Simulation summary

* gas-phase dissociation WO2(NEt2)2 → WO(NEt2)2 + O: r2SCAN-D4//ωB97X-D3(BJ) (remark: not checked against measurements) bond dissociation energy at 0 K 7.47 eV
* niobium carbide (NbC) (space group Fm3̄m), vacancy-mediated silver diffusion, on Nb's site, paired with a vacancy of Nb: optB86b-vdW on r2SCAN geometries (remark: not checked against measurements; an upper bound; activation energies built on it missed their lab check) activation energy for migration in three dimensions 3.55 eV, E_saddle,max (solute hops) − E_min (solute–vacancy pair) 2.45 eV
* the reaction CH3CH2I* → CH3CHI* + H* on Rh(111) precovered with 9.9 F per nm², 1.01 nm² cell: optB88-vdW//rev-vdW-DF2 (remark: not checked against measurements; an adsorbed state may be short-lived) reaction energy for separately adsorbed reactants and products 0.36 eV
* NiAl (space group Pm-3m), in shear on (110) along [1-10], other stresses relaxed: DFT-r2SCAN energy increase ΔE relative to the unsheared crystal at 42% shear strain 202.5 meV/atom, energy increase ΔE relative to the unsheared crystal at 45.5% shear strain 246.8 meV/atom
* LaF₃(0001) facet, ligand transfer F* + SiF2Cl2 → Cl* + SiF3Cl, which hands Cl to a top La atom (originally bonded to 9 F), 1.33 nm² cell: HSE06-D3(BJ)//r2SCAN+rVV10 (remark: not checked against measurements) E(most strongly bound state found) − E(separated reactants) -1.61 eV
* layered hexagonal phase of AlN containing magnesium at 16.7% and titanium at 16.7% of the cation sites, constrained to stay flat, clamped to the wurtzite phase's (0001) plane at +3% biaxial strain, one quasi-random Al32Mg8Ti8N48 cell: r2SCAN+rVV10 effective coordination number of aluminum 4.2, average first-shell bond length of Al 1.914 Å, effective coordination number of magnesium 4.6, average first-shell bond length of Mg 2.042 Å, effective coordination number of titanium 4.4, average first-shell bond length of Ti 1.950 Å
* indium phosphide (InP), Sn_In defect, in its lowest form at each charge: DD-r2SCAN relaxation volume in charge state +1 with the Fermi level at the valence band maximum 1.6 Å3, relaxation volume for q = +1, EF at the CBM 15.6 Å3, linear strain dependence of the formation energy under in-plane biaxial tension on (001), defect charge +1, Fermi level pinned at the valence band edge -6 meV/%, rate of change of formation energy with axial tensile strain, stress applied along [110] only, charge +1, electron chemical potential at the valence band maximum -3 meV/%
* gas-phase formation of SiCl₃NHN(CH₃)₂ and HCl from SiCl₄ and (CH₃)₂NNH₂ by protonolysis: ωB97X-D3(BJ) Si–Cl bond distance (reacting bond, first reactant) 2.02 Å, Si-Cl Mayer BO (reacting bond, reactant 1) 1.25, first reactant's Hirshfeld charge on silicon 0.34 e, d(H–N) of the reacting bond in the second reactant 1.01 Å, Mayer's bond order for the reacting hydrogen-nitrogen bond in the second-listed reactant 0.99